First-principles data

With HSE06 on r2SCAN geometries, we obtain for an O atom (bonded to 2 In, 1 Ga and 1 Zn; 2.65 Å from the defect) at an O vacancy holding one H (charge -1; as H on metal; the missing O was bonded to 2 In and 2 Zn; nearest metals In at 1.7 Å, Zn at 1.8 Å, In at 2.1 Å, Zn at 2.3 Å and Ga at 3.4 Å) in InGaZnO4 (amorphous, low density, 5.24 g/cm³) (remark: such values missed their lab check; a learned potential made the glass; it may ionize in a larger cell; metals trap two of the electrons, and in HSE06 such forms are almost never as stable as charge +1; the sign means little, as η is near 1) a quadrupole coupling C_Q of ¹⁷O of -2.14 MHz.